First-principles data

compound & system & functional & remark & bond length averaged over the stretching bonds [angstrom] \\
\hline
amorphous SiO$_{2}$ with 4.1 OH/nm² & band of the O-H stretch of hydrogen-bonded OH bonded to Si (the lower in wavenumber of 2 such; one mode per cell) at the reacting site before the step O-H* + O-Hf(OH)3* → (O)2Hf(OH)2* + H2O (earlier: HfCl4 binds at O-H and loses Cl as HCl, then H2O replaces the grafted group's Cl with OH, releasing HCl (three times)), simulation cell of 1.5 nm² & rev-vdW-DF2 & one small patch, and a learned potential made the glass & 1.008 \\